First-principles data

With r²SCAN, we obtain for Al2IrBa (R-3m) a reflectivity for light of wavelength 450 nm of 43 %, a reflectivity for light of wavelength 550 nm of 47 %, a reflectivity for light of wavelength 633 nm of 55 % and a reflectivity for light of wavelength 650 nm of 55 %. Calculations on Fe8Mo3Zr (P3m1) with r²SCAN yield a Js of 1.48 T and a Fermi-level spin polarization of 16 %.